α-quartz silica, substitutional C on the Si site complexed with the O self-interstitial, charge 0, C1 symmetry, local vibrational mode: the 3rd highest of 5, mainly a stretch of O-O, in a phonon gap by PBEsol at r²SCAN's lattice (remark: its lab check passed, but had no case like this) → harmonic wavenumber ν̃ 946 cm-1
diamond cubic silicon in Fd-3m, #227, H interstitial, charge -1, C3v symmetry, local vibrational mode: the highest of 2, mainly a stretch of Si-H by DFT (r2SCAN) (remark: may depend on the cell's size and k-points; rough, as the stretch pulls hard on its neighbours) → harmonic wavenumber ν̃ 1109 cm-1, harmonic vibrational frequency of the deuterated defect (H → D) 794 cm-1
monoclinic hafnium oxide, substitutional C on the O site complexed with substitutional Sr on the Hf site, charge +2, at a 3-fold site of O, C1 symmetry, local vibrational mode: the 3rd highest of 3, mostly of atoms other than the defect's C by DFT (r2SCAN) (remark: its lab check passed, but had no case like this; may lie within the host's longitudinal optical band) → harmonic wavenumber ν̃ 855 cm-1, harmonic LVM frequency (defect carbon as ¹³C instead of ¹²C) 851 cm-1
α-germanium, Si at a substitutional site complexed with Sn at a substitutional site, at the measured lattice, charge 0, C3v symmetry, local vibrational mode: the 2nd highest of 2, mainly a stretch of Sn-Si by RPBE → harmonic vibrational frequency (64-site supercell, single k-point) 362 cm-1
NH2/NH-terminated β-Si3N4(0001) (6.0 NH2 nm⁻², 6.0 NH nm⁻²), band of the symmetric N-H stretch of weakly hydrogen-bonded NH2 bonded to Si (7 modes per cell) at the reacting site before the step N-H* + MoF6 → N-MoF5* + HF, 1.5 nm² per periodic cell by rev-vdW-DF2 (remark: such values missed their lab check in r2SCAN+rVV10) → ω_harm (intensity-weighted mean) 3392 cm-1